r2SCAN meta-GGA gives Rb2LiGaF6 in R-3m an E_form of -3.1 eV/atom.

r2SCAN meta-GGA gives La2Pt4Ga3 in Cmce an E_form of -1.0 eV/atom.

r2SCAN meta-GGA predicts that Lu3Al5O12 in Ia-3d has an E_form of -3.6 eV/atom.

r2SCAN+U predicts that CrNaF4 in P21/c has an E_form of -3.1 eV/atom.

r2SCAN meta-GGA gives Al4SiO7 in Pmn21 an E_form of -2.8 eV/atom.

HSE06+D3 predicts that PtSbP in Pbca has an E_form of -0.7 eV/atom.

r2SCAN meta-GGA predicts that Nb2AsO6F in Imma has an E_form of -2.2 eV/atom.

r2SCAN+rVV10 predicts that vacancy-ordered double perovskite Rb2HfCl6 in Fm-3m has an E_form of -2.4 eV/atom.

r2SCAN meta-GGA gives Ru2Tm in P63/mmc an E_form of -0.4 eV/atom.

r2SCAN meta-GGA gives HfLa4N5 in C2/m an E_form of -1.6 eV/atom.

r2SCAN meta-GGA gives Cu3NbTe3S in R3m an E_form of -0.4 eV/atom.

r2SCAN meta-GGA predicts that In3Hg3Sc2 in Pmmm has an E_form of -0.4 eV/atom.

HSEsol gives Cs2P3 in Fmmm an E_form of -0.5 eV/atom.

r2SCAN meta-GGA gives HfMgB4 in P6/mmm an E_form of -0.6 eV/atom.

r2SCAN meta-GGA predicts that YTi2O5 in Pmmn has an E_form of -3.4 eV/atom.

r2SCAN+rVV10 gives InAuZr in F-43m an E_form of -0.6 eV/atom.

r2SCAN meta-GGA predicts that ordered Ta0.5Nb0.5O2 in P21 has an E_form of -2.8 eV/atom.

HSEsol gives ordered Hg0.75Zn0.25Te in P-43m an E_form of -0.3 eV/atom.

r2SCAN+rVV10 gives Cd(C6H6PO2)Cl·H2O in C2/c an E_form of -0.6 eV/atom.

r2SCAN meta-GGA predicts that Mg3BO3F3 in P63/m has an E_form of -3.3 eV/atom.

r2SCAN meta-GGA predicts that Ti2Sc2N3 in C2/m has an E_form of -1.8 eV/atom.

r2SCAN+rVV10 predicts that Ruddlesden-Popper Zr3Ba4S10 in I4/mmm has an E_form of -2.2 eV/atom.

r2SCAN meta-GGA predicts that Ta3HfC4 in Pm-3m has an E_form of -0.8 eV/atom.

r2SCAN meta-GGA gives Ni2ThB2 in I4/mmm an E_form of -0.4 eV/atom.